First-principles data

A (111) film of Sr2Rh (about 8 Å thick, with La for the outermost Sr) was studied in HSE06, where its calculated E_g equals 0.00 eV.
Within PBEsol, PtRuTa2 in C2/m is found to have an atomic volume of 15.8 Å³/atom.
Within MS2, Sr substituting for Y in Y2WO6 in P42/mnm (1 in 8) (remark: doubtful: the k-mesh, or the interpolation on it, may be too coarse) is found to have a total magnetic moment per cell of 0.930 μB and a maximum site-projected spin moment of 0.072 μB.
A neutral Sr vacancy in Sr2CaAu2 in P4/mbm (40-atom cell, from the pure elements) was studied in PBEsol, where its energy of formation equals 1.98 eV.